Computed values

CuYSrTeSe2 (Cmcm, orthorhombic) | r2SCAN+rVV10 | m_h* (∥ a): 0.23 m0 | hole effective mass along [001]: 0.97 m0 | b-axis hole effective mass: 8.9 m0